Within r2SCAN+rVV10, one triplet O2 molecule in a-SiN:H ([H] = 20 at.%, cell composition Si44N62H26) (deepest energy well in a single cell, centered 2.2 Å from the closest atom of the undisturbed matrix, with a closest contact of 2.39 Å between O and H) (remark: not checked against measurements; the glass is a bond-switching model; the search can miss sites where the gas takes an electron or reacts) is found to have a solution energy (from the free gas, negative if bound) of -0.07 eV and a zero-point correction to the solution energy of 0.03 eV. cyclo[C(CC)CCH(O)CHCHCH]* + O* → cyclo[C(CC)CCH(O)CCHCH]* + OH* on Mo(111) was studied in rev-vdW-DF2, where its C-H distance in the transition state (breaking bond) equals 1.83 Å, its H-O distance in the transition state (forming bond) equals 1.04 Å, its magnitude of the transition state's imaginary frequency (rigid slab) equals 162 cm-1, its net Bader charge on the adsorbate in the transition state equals -3.65 e and its zero-point correction to the forward barrier equals -0.10 eV. Within HSE, a tin–vacancy defect pair (Sn_Hf–Va_O) in m-hafnium oxide (oxygen site having 3 hafnium neighbours, mean distance 2.08 Å, excess of spin-up over spin-down worth 0 μB at charge +2 and 1 μB at charge +1, charge +1 relaxed to a metastable form) (remark: one charge is never the lowest (negative U); the host also self-traps holes; such barriers missed their lab check, and real ones can be far lower) is found to have a classical capture barrier from the configuration-coordinate curves (hole capture at charge +1) of 0.71 eV and a Marcus capture barrier (hole capture at charge +1) of 0.55 eV. Within scalar-relativistic PBE0, an isolated pair of neutral K and V atoms (lowest electronic state found, spin-unrestricted) (remark: unlike r2SCAN's) is found to have a net number of unpaired spins (2 Å apart) of 4 and a net number of unpaired spins (2.2 Å apart) of 4. Within a collision-limit estimate on CCSD(T)//PBE0-D3(BJ), the gas-phase reaction SiMe3F → SiMe2F + Me (remark: not checked against measurements) is found to have a log10 of an upper bound on the high-pressure rate constant in s⁻¹ (200 °C) of -24.7, a log10 of an upper bound on the high-pressure rate constant in s⁻¹ (300 °C) of -17.1 and a log10 of an upper bound on the high-pressure rate constant in s⁻¹ (400 °C) of -11.8. A Si atom (bonded to 2 Si at 2.35 to 2.40 Å and 1 Ge at 2.38 Å; 0.0 Å from the defect's centre; 0.8 Å into the Si0.5Ge0.5 from the interface) at a Si dangling bond (backed by two Si and one Ge) (charge 0; spin moment 1 μB; 0.8 Å into the Si0.5Ge0.5 from the interface) in a stack of SiO2 on Si0.5Ge0.5(001) strained to Si was studied in HSE (remark: one small model of the interface; the alloy is an ordered stand-in), where its intrinsic-atomic-orbital (IAO) charge of Si (ground state) equals 0.01 e. Within HSE06 + Boltzmann transport with a constant mean free path, Y5Ni2Bi in I4/mcm (r2SCAN structure) (remark: the same calculation in r2SCAN missed its lab check) is found to have an ordinary weak-field Hall coefficient at 295 K (negative if electron-like) (field along a) of 2.21 ×10⁻¹⁰ m³/C, an ordinary weak-field Hall coefficient at 295 K (negative if electron-like) (field along c) of -6.24 ×10⁻¹⁰ m³/C and an ordinary weak-field Hall coefficient at 295 K (negative if electron-like) (averaged over directions) of -0.605 ×10⁻¹⁰ m³/C. an antiparallel bilayer of WSi2N4 in AbBcBbA BaAcAaB stacking (sites labeled bottom to top, uppercase for anions and lowercase for cations) was studied in rev-vdW-DF2 (remark: not checked against measurements), where its valence band maximum relative to the vacuum above equals -5.306 eV and its conduction band minimum relative to the vacuum above equals -3.276 eV.